First-principles data

| compound | symmetry | theory | volume per atom [Å^3/atom] |
|---|---|---|---|
| MnNi4Ga | C2/m, No. 12 | r2SCAN | 11.4 |
| TiNiPdSn | F-43m, No. 216 | r2SCAN | 15.3 |